DFT results

compound & case & method & remark & ε(0/-2) − E$_{VBM}$, Si$_{0.75}$Ge$_{0.25}$ [eV] \\
\hline
interstitial O near the interface of SiO2 on Si0.75Ge0.25(110) strained to Si & 0.3 Å into the Si0.75Ge0.25 from interface 1, bonded to 2 Si at charge 0, bonded to 2 Si at charge -2 & TASK & one site in one model; one charge is only metastable; the same calculation in HSE06 missed its lab check & 2.48 \\